When BiIn$_{2}$La (space group P4/mmm) is calculated with r²SCAN+rVV10, the D(E$_{F}$) is 0.48 per eV per atom.
When Rh$_{2}$SnZr$_{2}$ (space group P4/mbm) is calculated with DFT (r2SCAN), the D(E$_{F}$) is 0.45 per eV per atom.
When Sb$_{3}$Se$_{2}$Te$_{2}$ (space group C2/m) is calculated with r²SCAN+rVV10, the D(E$_{F}$) is 0.39 per eV per atom.
We ran r²SCAN+U on Fe$_{2}$O$_{9}$Sr$_{4}$Tl (space group Fmm2) and found that its D(E$_{F}$) is 0.11 per eV per atom.
When Cu$_{2}$Ni$_{3}$ (space group R$\bar{3}$m) is calculated with DFT (r2SCAN), the D(E$_{F}$) is 1.05 per eV per atom.
When AgAl$_{3}$Ti$_{2}$ (space group R$\bar{3}$m) is calculated with DFT (r2SCAN), the D(E$_{F}$) is 0.40 per eV per atom.
We ran DFT (r2SCAN) on NiRhSn$_{2}$ (space group Pmc2$_{1}$) and found that its D(E$_{F}$) is 0.37 per eV per atom.
We ran r²SCAN+rVV10 on InPo (space group R3m) and found that its D(E$_{F}$) is 0.003 per eV per atom.
We ran DFT (r2SCAN) on Co$_{2}$CuRhZr$_{8}$ (space group C222) and found that its D(E$_{F}$) is 1.02 per eV per atom.
We ran r²SCAN+rVV10 on BiSe$_{3}$Sn$_{2}$Y$_{6}$ (space group C2/m) and found that its D(E$_{F}$) is 0.22 per eV per atom.
We ran DFT (r2SCAN) on YCu5Al7 (space group Imm2) and found that its D(E$_{F}$) is 0.23 per eV per atom.
We ran DFT (r2SCAN) on La2ZnSi (space group Imm2) and found that its D(E$_{F}$) is 0.49 per eV per atom.
We ran r²SCAN+rVV10 on Rb3PaNp2Te6 (space group C2/m) and found that its D(E$_{F}$) is 0.48 per eV per atom.
We ran DFT (r2SCAN) on Sr5AuIn4 (space group P4/mmm) and found that its D(E$_{F}$) is 0.56 per eV per atom.
When In$_{3}$Pt$_{4}$Sr$_{2}$Y (space group P$\bar{4}$m2) is calculated with DFT (r2SCAN), the D(E$_{F}$) is 0.51 per eV per atom.
When NiCu3 (space group Pmmm) is calculated with DFT (r2SCAN), the D(E$_{F}$) is 0.48 per eV per atom.